First-principles data

At the DFT (PBE) level, BaCa2Bi2 in Cmc2_1 shows an E_f of -0.90 eV/atom. At the PET-OMat-S (machine-learned potential) level, MnReS4 in P2/m shows an E_f of -0.39 eV/atom. According to MACE-MPA-0 (machine-learned potential), ZnSiN2 in P-6m2 (remark: doubtful: it includes the strain energy of another functional's geometry) has an E_f of 0.31 eV/atom. At the PBE+U level, K2Mn4O7 in P-31m shows an E_f of -1.93 eV/atom. At the DFT (PBEsol) level, Sc2MgCdAl2O8 in Pm shows an E_f of -2.92 eV/atom. At the DFT (PBE) level, Nb4BPSe2 in P-3m1 shows an E_f of -0.68 eV/atom. According to DFT (PBE), V3W6Co3C2 in Imm2 has an E_f of -0.13 eV/atom. According to DFT (PBEsol), Ru3Co6Cu5 in P3m1 has an E_f of 0.15 eV/atom.